Simulation summary

Calculations on the aqueous cleavage of the Si-O bond of Si(C(CH3)3)(OH)2-OSiH3 (a cluster model of a low-k film or a silane's monolayer) by water (associative mechanism, in pure water, 3 extra water molecules treated explicitly) with ωB97M-V/SMD//B3LYP-D4 (remark: this method missed its lab check; in ωB97M-V/SMD it lies below a neighboring minimum, so is no barrier from that side) yield a ΔG‡(TS1) relative to separated reactants (Si–O formation + 2 H transfers, 25 °C) of 115.2 kJ/mol and a Gibbs free energy of TS2 (Si–O bond cleavage with H transfer) relative to the separated reactants at 25 °C of 112.5 kJ/mol.

With r2SCAN-D4/SMD//B3LYP-D4, we obtain for the oxidative reaction between the ClO⁻ ion and the Si–H bond of Si(SiH3)2F–H (a molecular model of silicon) in aqueous medium (extra explicit H2O: 3, etchant: 1 mol/L, reaction type: multistep oxidation) (remark: this method missed its lab check; no saddle was found, so a constrained structure stands in for it) a ΔG of TS1 for Si-O bond formation at 25 °C with respect to the separate reactants of 36.6 kJ/mol.

With ωB97M-V/C-PCM//B3LYP-D4, we obtain for the aqueous oxidation of the Si-Si bond of SiF3-SiH2PH2 (a cluster model of phosphorus-doped silicon) by HO2⁻ (extra explicit H2O: 3, etchant: 1 mol/L, reaction type: multistep oxidation) (remark: this method missed its lab check; no saddle was found, so a constrained structure stands in for it) a ΔG of TS1 for Si-O bond formation at 25 °C with respect to the separate reactants of 25.4 kJ/mol.

Calculations on the aqueous cleavage of the Si-O bond of SiF3-OSiH3 (a cluster model of SiO2) by water (2 further explicit waters, in pure water, associative path) with ωB97M-V/C-PCM//B3LYP-D4 (remark: this method missed its lab check; no saddle was found, so a constrained structure stands in for it) yield a ΔG of TS1 for Si-O bond formation at 25 °C with respect to the separate reactants of 24.2 kJ/mol.